Q: What does r2SCAN give for a stack of amorphous Al2O3 between Mo(110) electrodes with 6.2 more O per nm² (interface 2) (remark: one small model of the interface)?
A: The area-normalized count of Mo–O bonds linking electrode and oxide is 24.9 per nm² and the mean electrode-to-oxide Mo-O bond length is 2.15 Å.